First-principles data

With r2SCAN, we obtain for AlBa₂Zn (Imm2) (-1.5% biaxial strain in the (100) plane) a lattice parameter along the a axis of 4.097 Å, a length of lattice vector b of 5.695 Å, a unit-cell parameter c of 10.95 Å, a volumetric mass density of 4.771 g/cm3 and an average nearest-neighbor distance of 3.018 Å.
Calculations on C₅H₅ClIN (P2₁/m) with HSE06+D3 yield a lattice parameter along the a axis of 6.907 Å, a length of lattice vector b of 6.592 Å, a unit-cell parameter c of 8.486 Å, a volumetric mass density of 2.128 g/cm3, an average nearest-neighbor distance of 1.243 Å and a β angle of the conventional unit cell of 102.8 degrees.
With rev-vdW-DF2, we obtain for CrPTe₃ (C2/m) (+1% biaxial strain in the (001) plane) a lattice parameter along the a axis of 6.931 Å, a length of lattice vector b of 11.84 Å, a unit-cell parameter c of 7.033 Å, a volumetric mass density of 5.677 g/cm3, an average nearest-neighbor distance of 2.578 Å and a min. Cr–1NN distance of 2.719 Å.
With r²SCAN+rVV10, we obtain for MoTe₈W₃ (Imm2) a lattice parameter along the a axis of 3.546 Å, a length of lattice vector b of 28.45 Å, a unit-cell parameter c of 6.142 Å, a volumetric mass density of 8.941 g/cm3, an average nearest-neighbor distance of 2.725 Å and a min. W–1NN distance of 2.723 Å.